First-principles data

Crystal	Space group	System	Theory	Result
CaGa₄O₇	C2/c, monoclinic	P substitutional on O (P_{O}) (site 1 of 4), 1/14 substitution	DFT (r2SCAN)	lattice parameter a 13.82 angstrom; unit-cell parameter b 9.370 angstrom; c-axis lattice parameter 5.514 angstrom; average distance from the impurity site to the 2 nearest atoms 2.236 angstrom; relative variation of the volume per atom 6.539 %
AgBaFSe	P4/nmm, tetragonal	(100) slab, 6.5 Å thick film	hybrid DFT (HSE06)	mean distance to the closest neighbouring atom 2.582 angstrom; film thickness t from the outermost nuclear positions 4.597 angstrom; minimum interatomic distance 2.496 angstrom